chalcopyrite cadmium silicon phosphide
functional: OFR2
elastic stiffness coefficient c33: 108 GPa
elastic stiffness coefficient c44: 54.6 GPa
elastic stiffness coefficient c66: 52.3 GPa